First-principles data

Crystal; Symmetry; System; Theory; Remark; Upper cutoff frequency for 50% of the cumulative phonon thermal conductivity [THz]; Phonon mean-free-path threshold below which 50% of heat conduction occurs [nm]
β-silicon nitride; P63/m; S_N, 2c (on the threefold axis) N site, charge -1, no free-carrier scattering, 1e20 defects/cm³, 300 K, relaxation-time approximation; PBEsol (partly with r2SCAN force constants) + T-matrix and Boltzmann transport; "the same calculation in r2SCAN missed its lab check on dopants that give free carriers; the defect's scattering is probably a little low; this method makes the pure crystal's conductivity far too high"; 3.2; 330
B1 magnesium oxide; -; Hf_Mg, charge +1, 1 unpaired electron, no free-carrier scattering, 1e20 defects/cm³, 300 K, relaxation-time approximation; PBEsol (partly with r2SCAN force constants) + T-matrix and Boltzmann transport; "the same calculation in r2SCAN missed its lab check on dopants that give free carriers; the defect's scattering is probably a little low; leaves out scattering by the defect's spin or reorientation; the force constants are rough; sensitive to a small gap between the defect's levels"; 7.3; 14
ZnInGaO4; R3m; Ce on In's site, ordered model, charge +1, no free-carrier scattering, 1e20 defects/cm³, 300 K, relaxation-time approximation; PBEsol (partly with r2SCAN force constants) + T-matrix and Boltzmann transport; "the same calculation in r2SCAN missed its lab check on dopants that give free carriers; the defect's scattering is probably a little low; the real, disordered material conducts heat much less well"; 1.6; 190
zincblende indium arsenide; F-43m; Cd_In, charge -1, no free-carrier scattering, 1e20 defects/cm³, 300 K, relaxation-time approximation; PBEsol (partly with r2SCAN force constants) + T-matrix and Boltzmann transport; "the same calculation in r2SCAN missed its lab check on dopants that give free carriers; the defect's scattering is probably a little low; the host's gap nearly or wholly closes in this functional"; 0.96; 330
zincblende Ge0.5Si0.5; F-43m; N_i, ordered model, charge +1, no free-carrier scattering, 1e20 defects/cm³, 300 K, relaxation-time approximation; HSE06 (partly with r2SCAN force constants) + T-matrix and Boltzmann transport; "the same calculation in r2SCAN missed its lab check on dopants that give free carriers; rough, as its electronic state depends on the k-points; the real, disordered material conducts heat much less well"; 1.4; 240